Computed values

At the r2SCAN on r2SCAN+rVV10 geometries level, a substrate-free Hf0.5Zr0.5O2 film with a thickness of 6 cation layers, cut parallel to the (001) plane of the polar Pca21 crystal (polar axis c, Hf and Zr in alternate planes, 1×2 cell, with 2 × (OH⁻ added on the positive face and H⁺ added on the negative face), doped with 2 Y for Hf and 1 O vacancy per 53 Å² cell, dopants in the middle layers) (remark: not checked against measurements; the doped film is only metastable; includes a lasting rearrangement of the host) shows an E_sol (from bixbyite Y2O3, releasing m-HfO2) of 0.013 eV per Y.

According to r2SCAN on r2SCAN+rVV10 geometries, a free-standing (101) slab of tetragonal (P42/nmc) HfO2 with 6 cation layers (indexed on a 3.6 × 3.6 × 5.2 Å cell, bare, doped with 1 Y for Hf and 1 interstitial H per 45 Å² cell, dopants in the second cation layer) (remark: not checked against measurements; the doped film is only metastable) has a solution energy (taking up bixbyite Y2O3 and H2O and giving off monoclinic HfO2) of -0.310 eV per Y and a doping-induced change in the vacuum level difference (dopant-side surface minus opposite surface) of 0.53 eV.